First-principles data

anatase-type ZrO2(110) surface, 7.1 Å thick film by PBE -> average distance from each atom to its closest neighbor 2.006 Å, height difference between the highest and lowest nuclei in the film 5.912 Å, shortest interatomic contact 1.944 Å
W2SSe2Te (P3m1), neutral Te-on-Se antisite (site 1 of 2), 24-atom cell, from the pure elements by rev-vdW-DF2 -> formation energy E_f 0.83 eV
In2Ga2Se3Te (#156), Hg_In defect (site 1 of 2), substituted fraction x = 1/8 by PBE+D3(BJ) (remark: doubtful: the moment doesn't fit the electron count, so bands are partly filled on this k-mesh) -> theoretical HOMO-LUMO energy gap ΔEHL 0.000 eV
GaVC2(11-20) surface (#160), 6.6 Å thick film by LDA (remark: doubtful: it includes the strain energy of another functional's geometry) -> surface energy γ 2.17 J/m²